{"formula": "solid V2(OiPr)8", "case": "1 formula unit per primitive cell of the P-1 molecular crystal", "xc": "rev-vdW-DF2", "mean V–O bond distance [Å]": 1.895, "mean bridged V···V interatomic distance [Å]": 3.205, "shortest intermolecular H···H distance [Å]": 2.13, "shortest intermolecular d(C···H) [Å]": 2.89, "shortest intermolecular C···C distance [Å]": 3.61}